First-principles data

Sc<sub>2</sub>Pb<sub>2</sub>O<sub>5</sub> (P4/mmm, No. 123) / DFT-r2SCAN / electron band mass: 0.28 m₀